First-principles data

CaSb2F12, neutral fluorine-site vacancy (site 1 of 6) in a sheet, 30-atom cell by DFT-r2SCAN => net spin moment of the cell 1 μB, largest spin moment on one atom 0.297 μB
Li2BaSiSSe3 [Cm], substitutional arsenic impurity at the sulfur site, 1 in 8 by DFT-r2SCAN => net spin moment of the cell 1 μB, largest spin moment on one atom 0.341 μB
Fr4IrO4 [C2/m], neutral oxygen-site vacancy, 36-atom cell by DFT-PBEsol (remark: not the ground state) => net spin moment of the cell 10 μB, largest spin moment on one atom 1.206 μB
SrV4O10 [P-1], substitutional nickel impurity at the vanadium site (site 3 of 4), 1 in 8 by DFT-PBEsol (remark: doubtful: the moment doesn't fit the electron count, so bands are partly filled on this k-mesh) => net spin moment of the cell 4.224 μB, largest spin moment on one atom 1.522 μB
K3CuC4N4 [R3c], neutral interstitial potassium, 48-atom cell by SCAN+rVV10 => net spin moment of the cell 1 μB, largest spin moment on one atom 0.039 μB
MgZnSe2 [Cm], neutral Zn vacancy (site 1 of 3), 24-atom cell by DFT-PBEsol (remark: doubtful: it relaxed to a cell whose proportions differ from the given one's by over 8%) => net spin moment of the cell 1.287 μB, largest spin moment on one atom 0.197 μB
AgCuHgGeS4 [I-4], Pt substituting for Cu, 1 in 4 by DFT (LDA) (remark: doubtful) => net spin moment of the cell 0.005 μB, largest spin moment on one atom 0.002 μB
B7P4AsSb2 [Cm], neutral antimony-site vacancy (site 1 of 2), 28-atom cell by r²SCAN+D3(BJ) => net spin moment of the cell 1 μB, largest spin moment on one atom 0.147 μB